DFT results

We ran N12 on Si2 Sn3 (R3m) (uniaxial strain ∥ [11-20]: +1.6%, transverse dimensions constant) and found that its total energy per atom referenced to zero strain is 2.089 meV/atom and its uniaxial stress (tension positive) is 1.601 GPa.
We ran hybrid DFT (HSE06) on In1 Li3 (I4/mmm) and found that its calculated energy band gap is 0.00 eV.